C14 Mg2Lu (P63/mmc), (10-10) surface, 15.4 Å film by PBEsol => density of states N(E) averaged over approximately EF ± 0.2 eV 0.979 states/eV per atom
Pd7Ag2, (10-11) slab, ~11 Å slab cut parallel to {311} of the cubic parent structure, with Au occupying the outermost Ag sites by MS-B86bl => density of states N(E) averaged over approximately EF ± 0.2 eV 1.464 states/eV per atom
Sc2Pt2Ga (Immm), (100) surface, 6.3 Å film by HISS+SOC => density of states N(E) averaged over approximately EF ± 0.2 eV 0.522 states/eV per atom
(100) SrPtAuAl5 surface (Imm2, No. 44), d_slab = 6.2 Å by vdW-DF2 (remark: doubtful) => density of states N(E) averaged over approximately EF ± 0.2 eV 0.420 states/eV per atom
TiPSe, (001) slab, ≈12-Å-thick layer with the outermost Se substituted by Te, indices in the ordered crystal's lattice basis by SOGGA => density of states N(E) averaged over approximately EF ± 0.2 eV 0.360 states/eV per atom
(110) VHfTaC3 surface (I4mm, No. 107), d_slab = 4.4 Å by r²SCAN+D3(BJ) => density of states N(E) averaged over approximately EF ± 0.2 eV 0.438 states/eV per atom
(001) AuAg surface (Pmma, No. 51), d_slab = 10.0 Å by HSE06 => density of states N(E) averaged over approximately EF ± 0.2 eV 0.236 states/eV per atom
Sc3PdAl3Si2 (P-62m, No. 189) by HSE06 => density of states N(E) averaged over approximately EF ± 0.2 eV 0.311 states/eV per atom
Mn3Co2 (C2/m), (110) surface, 8.8 Å film by r2SCAN (remark: doubtful) => density of states N(E) averaged over approximately EF ± 0.2 eV 1.545 states/eV per atom
(100) Ti3GaN surface (P4/mbm, No. 127), d_slab = 5.7 Å by r²SCAN+SOC => density of states N(E) averaged over approximately EF ± 0.2 eV 1.026 states/eV per atom
Fe5Al4Si (P4/mmm), (110) surface, 8.0 Å film by BLYP => density of states N(E) averaged over approximately EF ± 0.2 eV 0.911 states/eV per atom, spin polarization P close to the Fermi level -51.81 %, maximum atom-resolved spin moment 1.923 μ_B
Mo2ReSe6 (Cm, No. 8), two-dimensional structure, number of layers: 1 by HSE06+D3(BJ) => density of states N(E) averaged over approximately EF ± 0.2 eV 0.289 states/eV per atom
Ni5SiSe2 (I4/mmm, No. 139), two-dimensional structure, number of layers: 1 by HSEsol => density of states N(E) averaged over approximately EF ± 0.2 eV 0.401 states/eV per atom
VWFe2 (P4/mmm), (110) surface, 7.8 Å film by LDA => density of states N(E) averaged over approximately EF ± 0.2 eV 1.056 states/eV per atom
Co3Pt2Al, (110) slab, ~8 Å thick ({110} of the parent tetragonal lattice) by HSE06 => density of states N(E) averaged over approximately EF ± 0.2 eV 0.292 states/eV per atom, spin polarization P close to the Fermi level -29.67 %, maximum atom-resolved spin moment 2.521 μ_B
Ru2Co2NiAl5, (11-20) slab, ≈8-Å-thick layer with the outermost Al substituted by Ga, indices in the ordered crystal's lattice basis by PBEsol => density of states N(E) averaged over approximately EF ± 0.2 eV 0.681 states/eV per atom